Computed values

| formula | symmetry | case | method | remark | result |
|---|---|---|---|---|---|
| MoRu6 | - | film with its surfaces parallel to the (001) planes, thickness ≈ 12 Å, indexed as {210} in the underlying cubic cell, Co substituted for the outermost Ru | r2SCAN | doubtful | work function 4.26 eV |
| tetragonal bismuth oxytelluride (Bi2O2Te) | I4/mmm | Si dopant on a Te site, 1 of 5 replaced | HSE06 | - | lattice constant a 4.016 Å; lattice constant c 13.30 Å; mean distance from the doped site to its 22 nearest neighbours 3.905 Å; change in volume per atom 6.826 % |